First-principles data

HCl + Sn(OH)3(OSnF2(OH)) → SnF2Cl(OH) + Sn(OH)4 (in water), undissociated molecules at 1 mol/L in pure water, no explicit solvent by ωB97M-V/SMD//B3LYP-D4 (remark: checked against only a few measurements) → G(products) − G(reactants) at 25 °C -59.6 kJ/mol, electronic reaction energy -42.4 kJ/mol
gaseous SbF4, name: antimony tetrafluoride by G0W0@ωB97X-D3(BJ)//ωB97X-D3(BJ) (remark: not checked against measurements) → binding energy of occupied level 1 counted down from the HOMO, degenerate levels counted once 11.6 eV, binding energy of occupied level 2 counted down from the HOMO, degenerate levels counted once 15.4 eV, binding energy of occupied level 3 counted down from the HOMO, degenerate levels counted once 15.8 eV, binding energy of occupied level 4 counted down from the HOMO, degenerate levels counted once 16.3 eV, binding energy of occupied level 5 counted down from the HOMO, degenerate levels counted once 17.0 eV, binding energy of occupied level 6 counted down from the HOMO, degenerate levels counted once 17.6 eV
amorphous multicomponent oxide with In, Ga and Zn cations in a mole ratio of 1:2:1, O atom (bonded to 1 In and 2 Ga at 1.83 to 2.14 Å) (the lower in coupling of 2 such), defect-free, quenched sample 6 by r²SCAN (remark: such values missed their lab check; a learned potential made the glass; the sign means little, as η is near 1) → C_Q (e²qQ/h) of ¹⁷O -4.65 MHz, EFG tensor asymmetry 0.90
4H-SiC, pair made of a substitutional vanadium impurity at the Si site and F at an interstitial site, 4H polytype, charge 0, on the Si site with 4 C at 1.89 to 1.90 Å, atom: C with 3 Si at 1.86 to 1.93 Å, 1 V at 1.97 Å and 1 F at 2.28 Å, 2.0 Å from the defect by r2SCAN ΔSCF (remark: such values missed their lab check) → ΔEB(C 1s) relative to the same site in the perfect lattice -0.06 eV, C 1s core-level shift with respect to the site-averaged pristine bulk value -0.08 eV, initial-state contribution to the C 1s core-level shift relative to the same site in the perfect crystal 0.31 eV, final-state contribution to the C 1s core-level shift relative to the same site in the perfect crystal -0.37 eV
HfZrO4 [Pc], interstitial N, net spin 0 μB at charge +5 and 1 μB at charge +4, in a metastable form at charge +4 by DD-r2SCAN (remark: one charge is never the lowest (negative U); an unsure charge correction; a lower structure may be missing) → configuration coordinate displacement ΔQ for the +5/+4 transition 5.96 amu^½ Å, maximum atomic displacement between charge states +5 and +4 0.72 Å
amorphous oxide of Ga and Zn in the atomic ratio 1:1, Ga atom (bonded to 4 O; 2.50 Å from the defect) at interstitial H (charge -1; as a hydroxyl; nearest metals Zn at 2.5 Å, Ga at 2.5 Å, Zn at 2.5 Å, Ga at 2.6 Å and Ga at 3.0 Å) by r²SCAN (remark: such values missed their lab check; a learned potential made the glass; metals trap two of the electrons; includes a lasting rearrangement of the glass) → nuclear quadrupole coupling constant C_Q of ⁷¹Ga 17.2 MHz, EFG tensor asymmetry 0.61
Ru(dmpd) adsorbed on Ru(10-15) precovered with 13.3 O per nm², 1.35 nm² cell, dmpd: 2,4-dimethylpentadienyl by rev-vdW-DF2 (remark: the search may have missed a lower arrangement of the layer) → shortest Ru(adsorbate)–Ru(surface) bond length 2.80 Å, maximum Ru–C bond distance in the adsorbate 2.22 Å, largest C-C bond length inside the adsorbate 1.50 Å
first transition state in the aqueous cleavage of the Si-Si bond of SiHF-Si on an edge of a ten-atom cage cut from silicon and capped with H, as on a (100) face (a cluster model of silicon) by water (helped by H3PO4), 3 further explicit waters, etchant at 1 mol/L, associative path; at this point: Si-O forms and H transfer by ωB97M-V/SMD//B3LYP-D4 → Wiberg bond index of the Si–Si bond to the leaving group 0.90, intrinsic atomic orbital (IAO) charge on the Si center 0.82 e, net atomic charge of the leaving Si from IAO population analysis -0.01 e, Wiberg bond index of the forming Si–O bond 0.41
elementary step SiH3Cl* → SiH2Cl* + H* on the Co/Si-terminated CoSi(100) surface precovered by 3.2 Me-amd nm⁻², 1.56 nm² cell, Me-amd: N,N'-dimethylacetamidinate by harmonic transition-state theory on r2SCAN+rVV10//rev-vdW-DF2 (remark: the same calculation in rev-vdW-DF2 missed its lab check on clean surfaces' barriers; the layer rearranges into a lower form than its reference; the layer has a lower arrangement that the search missed; the surface itself rearranges; the layer rearranges into a higher form than its reference, and a lower one may exist; the slab's lower magnetic state isn't used) → log10 of the reverse rate constant in s⁻¹ at 300 °C, per site at unit coverages 6.0
quartz (SiO2) [P3221], pair made of a substitutional F impurity at the O site and a substitutional S impurity at the O site (F_O–S_O), net spin 1 μB at charge 0 and 0 μB at charge -1, in a metastable form at charge -1 by DD-r2SCAN (remark: one charge is never the lowest (negative U); such values missed their lab check) → vertical photoluminescence energy for electron capture at charge 0 1.20 eV, vertical photoionisation energy for electron release from charge state -1 5.68 eV, vertical emission energy for radiative capture of a hole by the defect in charge state -1 4.90 eV, E_opt (vertical), hole photoionization to the valence band from charge 0 9.38 eV
amorphous In-Ga-Zn oxide (In:Ga:Zn = 3:1:1), O atom (bonded to 3 In and 1 Ga; 2.87 Å from the defect) at an O vacancy (charge 0; the missing O was bonded to 4 In; nearest metals In at 1.8 Å, In at 2.1 Å, In at 2.4 Å, In at 2.6 Å and In at 3.8 Å) by LAK on r2SCAN geometries (remark: such values missed their lab check; a learned potential made the glass) → C_Q (e²qQ/h) of ¹⁷O -2.67 MHz
bare GaP(110), etch step *GaF2 + F2(g) → *GaF2-F + F (on 1 P), where F is shared with Ga (F2 splitting its F-F bond; once the site has reacted with 2 F2), 1.25 nm² cell by r2SCAN+rVV10 (remark: not checked against measurements; a barrierless path may exist; a higher saddle may lie on the way; a lower path may exist; a surface atom is also pulled from its site; the molecule first splits at other atoms; the saddle covers only a later part of the step) → Ea from the start of the path 0.53 eV, barrier height relative to the separated reactants -6.03 eV